Simulation summary

The band of the Ge-H stretch of GeH bonded to three Si (one mode per cell) at the reacting site before the step Cl* + H* → HCl(g) (at the two atoms of one dimer (Si-Cl and Ge-H)) on Si(001)-2×1 without spectator adsorbates (cell area 2.4 nm²) was studied in rev-vdW-DF2, where its harmonic wavenumber equals 1987 cm-1.

Within PBEsol at r²SCAN's lattice, Si on Hf's site next to Zr on Hf's site in monoclinic HfO2 (P21/c) (charge 0, C1 symmetry, local vibrational mode: the 2nd highest of 2, mainly a stretch of O-Si) (remark: its lab check passed, but had no case like this; the structure may be metastable in r2SCAN; may lie within the host's longitudinal optical band) is found to have a harmonic wavenumber of 824 cm-1.

Within r²SCAN+rVV10, a gain peak (mostly the symmetric C-H stretch of CH3 bonded to N) in the infrared difference spectrum (after less before, reacting groups only, field normal to the surface, 20 cm-1 line width) of the step Hf(NEtMe)4 → Hf(NEtMe)3* + NEtMe* on clean (0001) surface of the β polymorph of Si3N4 (cell area 1.5 nm²) (remark: such values missed their lab check in r2SCAN+rVV10; the product may have lower forms) is found to have a harmonic wavenumber of 2947 cm-1.

The complex formed by B at the Mg position and the H interstitial in magnesia (charge +2, Cs symmetry, local vibrational mode: the 3rd highest of 7) was studied in PBEsol at r²SCAN's lattice (remark: its lab check passed, but had no case like this), where its harmonic wavenumber equals 1145 cm-1.

Within r²SCAN+rVV10, the band of the rock of CH3 bonded to C (mixed with the C-C stretch of CH3 bonded to C; the higher in wavenumber of 2 such; 2 modes per cell) at the reacting site after the step O-H* + O-Hf(NEtMe)3* → (O)2Hf(NEtMe)2* + HNEtMe (earlier: Hf(NEtMe)4 binds at O-H and loses NEtMe as HNEtMe) on a-SiO2 (4.1 OH/nm²) (cell area 1.5 nm²) (remark: such values missed their lab check in r2SCAN+rVV10; one small patch, and a learned potential made the glass; the product may have lower forms) is found to have a harmonic wavenumber (intensity-weighted mean) of 1074 cm-1.

Within DFT (PBEsol), the band of the O-H stretch of hydrogen-bonded OH bonded to two Al (one mode per cell) at the reacting site after the step O-MoF5* + H2O → O-MoF4(OH)* + HF (earlier: MoF6 binds at O-H and loses F as HF) on hydroxylated α-Al2O3(0001) surface with 15.3 bridging OH groups per nm² (cell area 1.4 nm²) (remark: such values missed their lab check in r2SCAN+rVV10; the product may have lower forms) is found to have a harmonic wavenumber of 3561 cm-1.

The band of the scissor of GeH2 bonded to two Ge (2 modes per cell) at the reacting site before the step H* + H* → H2(g) (with both atoms from the first of two neighbouring top atoms that aren't dimerised (GeH-H and GeH-H); each site atom also has an outer H) on Ge(001)-(2×1) surface covered with adsorbed hydrogen (cell area 2.6 nm²) was studied in r²SCAN+rVV10, where its harmonic wavenumber (intensity-weighted mean) equals 842 cm-1 and its harmonic wavenumber with D in place of H equals 599 cm-1.

Within ωB97X-D3(BJ), gaseous WCl2Br⁺ (triplet, cation of: bromodichlorotungsten) (remark: a ground state's spin is unsure) is found to have a harmonic wavenumber (mode 1 of 6 in ascending order) of 48 cm-1, a harmonic wavenumber (mode 2 of 6 in ascending order) of 59 cm-1, a harmonic wavenumber (mode 3 of 6 in ascending order) of 108 cm-1, a harmonic wavenumber (mode 4 of 6 in ascending order) of 331 cm-1, a harmonic wavenumber (mode 5 of 6 in ascending order) of 470 cm-1 and a harmonic wavenumber (mode 6 of 6 in ascending order) of 477 cm-1.

gaseous BFI⁺ (singlet, cation of: fluoroiodoboron) was studied in ωB97X-D3(BJ), where its harmonic wavenumber (mode 1 of 4 in ascending order) equals 346 cm-1, its harmonic wavenumber (mode 2 of 4 in ascending order) equals 354 cm-1, its harmonic wavenumber (mode 3 of 4 in ascending order) equals 497 cm-1 and its harmonic wavenumber (mode 4 of 4 in ascending order) equals 1710 cm-1.

Within r²SCAN+rVV10, a loss peak (mostly the C-H stretch of CH2 bonded to C and three Ru; the higher in wavenumber of 2 such) in the infrared difference spectrum (after less before, reacting groups only, field normal to the surface, 20 cm-1 line width) of the step Et* + H* → C2H6 (earlier: C2H6 dissociates at a bond to H) on uncovered (0001) face of ruthenium (cell area 1.0 nm²) (remark: such values missed their lab check in r2SCAN+rVV10; the product may have lower forms) is found to have a harmonic wavenumber of 2403 cm-1.

The complex formed by an O interstitial and an O interstitial in β-gallia (charge +2, at a 3-fold site of O, C1 symmetry, local vibrational mode: the highest of 2, shared by the defect's O and O) was studied in RPBE at r²SCAN's lattice (remark: its lab check passed, but had no case like this), where its harmonic wavenumber equals 955 cm-1.

The band of the in-plane vibration of H bonded to three Cu (2 modes per cell) at the reacting site after the step EtSH → SEt* + H* (EtSH dissociates at a bond to H) on bare Cu(111) (0.9 nm² cell) was studied in rev-vdW-DF2 (remark: such values missed their lab check in r2SCAN+rVV10; the product may have lower forms), where its harmonic wavenumber (intensity-weighted mean) equals 796 cm-1.

The band of the symmetric W-O stretch of O bonded to three W (8 modes per cell) on W(110), with half a layer of O in threefold hollows (2×1) (cell area 1.1 nm²) was studied in DFT (PBEsol) (remark: such values missed their lab check in r2SCAN+rVV10), where its harmonic wavenumber (intensity-weighted mean) equals 590 cm-1.

The band of the bend of NH bonded to Al and N (one mode per cell) at the reacting site after the step N2H4(g) → N2H3* + H* (at two bonded surface atoms (bare Al and bare N)) on clean AlN(10-10) (cell area 1.2 nm²) was studied in r²SCAN+rVV10 (remark: the product may have lower forms), where its harmonic wavenumber equals 1428 cm-1 and its harmonic wavenumber with D in place of H equals 1106 cm-1.

C on O's site next to C on O's site in monoclinic ZrO2 (P21/c) (charge -2, at a 4-fold site of O and a 3-fold site of O, C1 symmetry, local vibrational mode: the only one, mainly a stretch of C-C) was studied in r2SCAN meta-GGA (remark: its lab check passed, but had no case like this), where its harmonic wavenumber equals 988 cm-1 and its harmonic wavenumber (¹³C in place of ¹²C at both of the defect's C) equals 950 cm-1.

Within RPBE at r²SCAN's lattice, C on Si's site next to a vacancy of Si in 4H-SiC (P63mc) (4H polytype, charge -1, Cs symmetry, local vibrational mode: the 2nd highest of 3, in a phonon gap) (remark: its lab check passed, but had no case like this; the ground state's spin is unsure) is found to have a harmonic wavenumber of 698 cm-1.